| crystal | space group | functional | result |
|---|---|---|---|
| tetragonal Ba₂Pt | No. 136 | r2SCAN | unscreened plasma energy of free electrons 2.03 eV; least unscreened plasma energy over polarisations 1.97 eV; lowest plasmon 6.55 eV; plasmonic quality −ε1/ε2 at 633 nm 0.56; sunlight absorbed by an opaque piece 54 %; daylight through a 10 nm film 58 % |
| cubic ZrCo₄Sn | No. 216 | r2SCAN | unscreened plasma energy of free electrons 2.00 eV; lowest plasmon 16.04 eV; plasmonic quality −ε1/ε2 at 633 nm 0.14; sunlight absorbed by an opaque piece 40 %; daylight through a 10 nm film 17 %; mean interband ε2 from 800 to 2500 nm 43 |